Simulation summary

Cr2TaSe6 in C2/m by r²SCAN+rVV10 → N(E_F) 0.33 per eV per atom
Cs2Rb2OCl2 in I4/mmm by r²SCAN+rVV10 → chlorine 3p occupation number per atom 5.8, band center ε_3p − E_VBM of occupied Cl states -4.15 eV
C9H6INO in P2_1/c by r²SCAN+rVV10 → energy above the convex hull 395 meV atom⁻¹, cohesive energy per atom 5.09 eV/atom, density 2.22 g/cm^3, formation energy with SOC 0.052 eV/atom
NaBiMgBr6 in P-31c by r²SCAN+rVV10 → energy above the convex hull 12 meV atom⁻¹, cohesive energy per atom 2.92 eV/atom, density 4.47 g/cm^3, formation energy with SOC -1.280 eV/atom
W2Mo9 in C2/m by r2SCAN (remark: metallic, and in good metals electrons carry most of the heat) → B/G ratio 2.13, v_l 6.22 km s⁻¹, shear-wave speed c_s 3.34 km s⁻¹, v_m 3.73 km s⁻¹, Debye temperature (Θ_D) 444 K, minimum lattice contribution to the thermal conductivity 1.1 W m-1 K-1
orthorhombic Sc2W3O12 by r2SCAN → avg. Bader vol. (Sc) 8.4 Å^3, avg. Bader vol. (W) 12.1 Å^3, avg. Bader vol. (O) 18.8 Å^3
Ag2Hf(PO4)2 in P-3 by r2SCAN → minimum P–O interatomic distance 1.50 angstrom, minimum Hf–O interatomic distance 2.07 angstrom, minimum Ag–O interatomic distance 2.22 angstrom
AuInGeS3 in Cmcm by HSE06 → calculated energy band gap 1.27 eV
SrHf4(AsO4)6 in R-3 by r2SCAN → energy above the convex hull 0.0 meV atom⁻¹, cohesive energy per atom 5.58 eV/atom, density 4.92 g/cm^3, formation energy with SOC -2.355 eV/atom
Ta14Pt in P4_2/mnm by r2SCAN → avg. Bader vol. (Ta) 17.8 Å^3, avg. Bader vol. (Pt) 22.6 Å^3
BaLa4In5 in P4/mmm by r2SCAN → elastic constant C11 53.9 GPa, elastic constant C12 39.8 GPa, elastic constant C13 38.5 GPa, elastic constant C33 57.3 GPa, elastic constant C44 33.9 GPa, elastic constant C66 36.9 GPa
Sc8MgNi2 in C2/m by r2SCAN → unscreened plasma frequency 1.51 eV, Fermi-surface rms average of v_F 1.65 ×10⁵ m/s, ρ_0λ product 39.3 ×10⁻¹⁶ Ω m², smallest principal plasma frequency 0.85 eV, plasma frequency along the direction where it is highest 2.23 eV, ρλ along the most favorable axis 19.8 ×10⁻¹⁶ Ω m²
Ag4Zn2Sn in I4/mmm by r2SCAN → σ_abs/V for a small spherical nanoparticle in water at λ = 400–700 nm 11 μm²/μm³, σ_abs/V for a small spherical nanoparticle in water at λ = 700–1350 nm 2.1 μm²/μm³
SmFeSi in P4/nmm by r2SCAN → avg. Bader vol. (Sm) 20.7 Å^3, avg. Bader vol. (Fe) 13.5 Å^3, avg. Bader vol. (Si) 22.8 Å^3
Ta4Ru5Rh in C2/m by r2SCAN → Ta 5d contribution to N(E_F) in states per eV per Ta atom 0.26, Ru 4d contribution to N(E_F) in states per eV per Ru atom 0.50, Rh 4d contribution to N(E_F) in states per eV per Rh atom 0.39
MgGeF4 in C2 by HSE06 → calculated energy band gap 5.67 eV
Sr4Rh3Zn in Pmm2 by r2SCAN → shear modulus μ 19.2 GPa, Young's modulus of elasticity 49.9 GPa, transverse contraction ratio 0.30, density 5.39 g/cm^3, bulk modulus (K) 40.2 GPa, elastic anisotropy (universal index) 0.76
FeAgAl2 in P4/mmm by r2SCAN → largest magnetic moment from the spin density integrated over an atomic sphere 1.48 Bohr magnetons
Cu4TiTe4 in I-42m by HSE06 → calculated min. direct gap 1.84 eV, calculated band gap with SOC 1.44 eV, calculated direct gap E_g,dir with spin-orbit coupling included 1.73 eV
Cs4Sb2Se5 in Cm by r²SCAN+rVV10 → average QTAIM charge of Cs 0.79 e, average QTAIM charge of Sb 0.82 e, average QTAIM charge of Se -0.96 e
BaCrSeO6 in C2 by r2SCAN → energy above the convex hull 149 meV atom⁻¹, cohesive energy per atom 4.62 eV/atom, density 4.89 g/cm^3
Ba4Au3 in R-3m by r2SCAN → volume 36.3 A^3/atom
CoIrCl6 in P1 by r²SCAN+U+rVV10 → unscreened plasma frequency 1.05 eV, Fermi-surface rms average of v_F 1.24 ×10⁵ m/s, ρ_0λ product 60.6 ×10⁻¹⁶ Ω m², smallest principal plasma frequency 0.90 eV, plasma frequency along the direction where it is highest 1.20 eV, ρλ along the most favorable axis 48.6 ×10⁻¹⁶ Ω m²
Cu3AgAl2 in C2/c by r2SCAN → reflectivity for light of wavelength 450 nm 62 %, reflectivity for light of wavelength 550 nm 64 %, reflectivity for light of wavelength 633 nm 64 %, reflectivity for light of wavelength 650 nm 64 %